We ran PET-OMat-S+D3(BJ) (machine-learned potential) on C8H18N2O4 in C2/m (at 4.5 GPa) (remark: without LO-TO splitting) and found that its maximum zone-center phonon frequency (no LO-TO splitting) is 3109 cm-1.